Task: estimate the PBE0-D3(BJ)//ωB97X-D3(BJ) result for the gas-phase dissociative electron attachment e⁻ + InMe2(hfac) → InMe2 + hfac⁻ (hfac: hexafluoroacetylacetonato) (remark: not checked against measurements).
Answer: thermochemical threshold energy at 0 K 0.35 eV

Q: What does B2GP-PLYP-D3(BJ)//ωB97X-D3(BJ) give for the gas-phase ion-pair dissociation e⁻ + WF2Cl2 → WF2Cl⁺ + Cl⁻ + e⁻ (remark: not checked against measurements; a ground state's spin is unsure)?
A: The thermochemical threshold energy at 0 K is 8.58 eV.

Q: What does ωB97M-V//ωB97X-D3(BJ) give for the gas-phase electron-impact dissociative ionization MoO2ClI + e⁻ → I⁺ + MoO2Cl + 2e⁻ (remark: not checked against measurements; includes a large, rough spin-orbit shift)?
A: The thermochemical threshold energy at 0 K is 12.96 eV.

Task: estimate the ωB97M-V//ωB97X-D3(BJ) result for the gas-phase ion-pair formation e⁻ + RuMeF2 → RuF2⁻ + CH3⁺ + e⁻ (remark: not checked against measurements).
Answer: thermochemical threshold energy at 0 K 9.70 eV

Task: estimate the PBE0-D3(BJ)//ωB97X-D3(BJ) result for the gas-phase electron-impact dissociative ionization IrO2Br2 + e⁻ → O⁺ + IrOBr2 + 2e⁻ (remark: not checked against measurements).
Answer: thermochemical threshold energy at 0 K 17.03 eV

Task: estimate the B2GP-PLYP-D3(BJ)//ωB97X-D3(BJ) result for F⁻ formation from gas-phase CrF by electron attachment with loss of atomic Cr (remark: not checked against measurements).
Answer: thermochemical threshold energy at 0 K 1.48 eV

Task: estimate the PBE0-D3(BJ)//ωB97X-D3(BJ) result for the loss of H⁻ from ZrH3Cl on gas-phase electron attachment to leave neutral ZrH2Cl (remark: not checked against measurements; a structure keeps a stray imaginary mode).
Answer: thermochemical threshold energy at 0 K 2.34 eV

Task: estimate the B2GP-PLYP-D3(BJ)//ωB97X-D3(BJ) result for the gas-phase dissociative ionization e⁻ + InH2(OEt) → InH(OEt) + H⁺ + 2 e⁻ (remark: not checked against measurements).
Answer: thermochemical threshold energy at 0 K 16.42 eV